DFT results

Q: What does HSE06 give for oxygen-vacancy–nitrogen complex near the interface of an amorphous Al₂O₃ film on amorphous InGaZnO₄ (1.2 Å into the amorphous Al2O3 from interface 1) (remark: one site in one model; the passivant doesn't stay bonded at the defect; its depth differs with its charge)?
A: The IAO charge of the N atom, charge state +4 is 0.21 e and the maximum Hirshfeld spin moment on a single atom (N), charge state +4 is 0.63 μ_B.